Calculated properties

Ca2NiTeO6 in P21/c
functional: r2SCAN+U
hole mass 5° off the ab-plane normal: 1.7 m_e
effective mass of holes in the b direction: 3.4 m_e
hole band mass in a direction inclined at 5° to [100]: 3.9 m_e

Li2Tl2MgF6 in R-3m
functional: r²SCAN
in-plane (ab) hole effective mass: 2.5 m_e
c-axis hole effective mass: 3.8 m_e

CuCdZnF6 in P-31c
functional: r²SCAN
in-plane (ab) hole effective mass: 16 m_e

Na2MgSn2Se6 in C2/m
functional: r2SCAN+rVV10
effective mass of holes in the a direction: 0.37 m_e
effective mass of holes in the b direction: 0.51 m_e
out-of-plane hole effective mass (⊥ ab): 6.4 m_e

Cs2NpBr5Cl in I4mm
functional: r2SCAN+rVV10
in-plane (ab) hole effective mass: 27 m_e
c-axis hole effective mass: 16 m_e

KCa2ReN4 in Pmn21
functional: r²SCAN
effective mass of holes in the a direction: 7.2 m_e
c-axis hole effective mass: 8.1 m_e
effective mass of holes in the b direction: 16 m_e

C12H10Br2 in C2/c
functional: r2SCAN+rVV10
effective mass of holes in the a direction: 3.5 m_e
effective mass of holes in the b direction: 34 m_e
out-of-plane hole effective mass (⊥ ab): 41 m_e

K2ReH9 in P-62m
functional: r²SCAN
c-axis hole effective mass: 3.4 m_e